{"formula": "Sr3Cu2In4", "sg": "C2/m", "case": "(110)-oriented surface, 17.2 Å thick", "xc": "r²SCAN", "remark": "doubtful: the cells may differ in a second way, such as a distortion that only some of them made, so their differences needn't come from the stated change", "density of states N(E) averaged over approximately EF ± 0.2 eV [states/eV per atom]": 0.611}